Computed values

formula  symmetry  case  theory  remark  band gap in RPBE [eV]
L21 Fe2TiGe  -  compare: mixture  RPBE  -  0.16
Ti2Mo2Mn  R-3m  compare: elements  RPBE  -  0.00
V6Ni16Si7 G-phase  -  compare: elements  RPBE  -  0.00
TbFeSi  P4/nmm  compare: mixture  RPBE  4f levels left out  0.00
Mn3WN4  Pmn2_1  compare: mixture  RPBE  -  0.80
Ba5Pa4O15  P-3c1  compare: mixture  RPBE  -  2.78
NaHgVO4  Imma  compare: mixture  RPBE  -  1.85